Formula & Symmetry & System & Method & Remark & Result \\
\hline
rock-salt sodium bromide & - & - & GGA-PBE & - & m_h* (harmonic average over directions) 0.993 m_0 \\
SnZnO2 & P4mm & - & mBJ & doubtful & m_h* (harmonic average over directions) 1.017 m_0 \\
cubic GeSiO₄ & F-43m & - & r²SCAN & doubtful & m_h* (harmonic average over directions) 1.719 m_0 \\
orthorhombic Pb₂Cs₂Cl₃IBr₂ & Pmm2 & +2% (001) biaxial strain & r²SCAN & - & m_h* (harmonic average over directions) 0.216 m_0; strain energy 4.643 meV atom⁻¹; mean biaxial stress (tension positive) 0.888 GPa \\
tetragonal FeLiF₄ & I4₁/amd & - & GGA-PBE & not the ground state; doubtful & m_h* (harmonic average over directions) 2.979 m_0 \\
In2GaAlS5O & Cm & -3.6% uniaxial strain along [010] & mBJ & doubtful & m_h* (harmonic average over directions) 0.754 m_0 \\
wurtzite aluminum nitride & P6₃mc & uniaxial strain ∥ [0001]: -0.8% & GGA-PBE & - & m_h* (harmonic average over directions) 0.676 m_0; strain energy 0.761 meV atom⁻¹; uniaxial stress (tension positive) -2.458 GPa \\
trigonal AlGaIn₆N₈ & P3m1 & uniaxial strain ∥ [0001]: -1.5% & PBE+D4 & - & m_h* (harmonic average over directions) 0.177 m_0 \\
monoclinic Ge₄SSeTe₂ & C2/m & - & GGA-PBE & doubtful: the gap is so narrow that the bands may be inverted & m_h* (harmonic average over directions) 0.045 m_0 \\
monoclinic Pb₂STe & Pm & - & LDA & - & m_h* (harmonic average over directions) 0.163 m_0 \\
GeSi2 & P3m1 & +1% uniaxial strain along [0001] & LDA & - & m_h* (harmonic average over directions) 0.181 m_0; strain energy 1.124 meV atom⁻¹; uniaxial stress (tension positive) 1.775 GPa \\
orthorhombic Hf₂SrBaO₆ & Imm2 & - & MS2 & doubtful & m_h* (harmonic average over directions) 2.101 m_0 \\
orthorhombic Ta₃SbO₁₀ & Pmm2 & - & GGA-PBE & - & m_h* (harmonic average over directions) 1.958 m_0 \\
orthorhombic Hf₂BiKO₆ & Pmm2 & uniaxial strain ∥ [010]: +3% & GGA-PBE & doubtful & m_h* (harmonic average over directions) 1.819 m_0 \\
tetragonal Sn₃HfO₈ & P-42m & 6 GPa & SCAN & - & m_h* (harmonic average over directions) 1.275 m_0 \\
antifluorite lithium telluride & Fm-3m & - & GGA-PBEsol & - & m_h* (harmonic average over directions) 0.448 m_0 \\